We ran r2SCAN+SOC on CB electrons in InNbB₂O₆ (space group Pmn2₁, no. 31) and found that its Seebeck coefficient at 300 K (doping 1e+18 per cm³) is -484 μV/K, its Seebeck coefficient at 300 K (doping 1e+19 per cm³) is -289 μV/K, its Seebeck coefficient at 300 K (doping 1e+20 per cm³) is -122 μV/K and its Seebeck coefficient at 300 K (doping 1e+21 per cm³) is -64 μV/K.

When CsPrZnTe₃ (space group Cmcm, no. 63) is calculated with r2SCAN+rVV10, the highest phonon frequency is 192 cm-1, the highest longitudinal phonon frequency at gamma is 192 cm-1, the mean phonon frequency is 93 cm-1, the Debye temperature of the mean phonon frequency is 179 K, the widest phonon gap is 0 cm-1 and the zero point energy is 17.3 meV/atom.

When ZnGaF₅ (space group Immm, no. 71) is calculated with r2SCAN meta-GGA (remark: has imaginary modes), the most imaginary phonon frequency is -105 cm-1, the highest phonon frequency is 731 cm-1 and the highest longitudinal phonon frequency at gamma is 731 cm-1.

We ran r2SCAN meta-GGA on V7S8 (space group P-1) (at 600 K) and found that its lattice thermal conductivity (a) is 3.8 W/(m K), its lattice thermal conductivity (b) is 3.7 W/(m K) and its lattice thermal conductivity (c) is 4.8 W/(m K).

We ran r2SCAN meta-GGA on Tb₃NS₃ (space group Pnma, no. 62) (T/K = 600) and found that its lattice thermal conductivity (a) is 1.0 W/(m K), its lattice thermal conductivity (b) is 2.3 W/(m K) and its lattice thermal conductivity (c) is 0.78 W/(m K).

We ran r2SCAN meta-GGA on YAgSn (space group P6₃mc, no. 186) and found that its resistivity at 300 K (a) is 25 μΩ cm and its resistivity at 300 K (c) is 73 μΩ cm.

We ran HSE06+SOC on positive charge carriers (holes) in tristrontium tungstate (space group C2/m, no. 12) and found that its highest power factor over relaxation time (300 K) is 15 ×10¹⁰ W/(m K² s), its highest power factor over relaxation time (600 K) is 26 ×10¹⁰ W/(m K² s) and its highest power factor over relaxation time (900 K) is 29 ×10¹⁰ W/(m K² s).

We ran r2SCAN meta-GGA on AgZr2(PO4)3 (space group R-3c) and found that its mean on site force constant (Ag) is 31 N/m, its mean on site force constant (Zr) is 394 N/m, its mean on site force constant (P) is 1008 N/m and its mean on site force constant (O) is 346 N/m.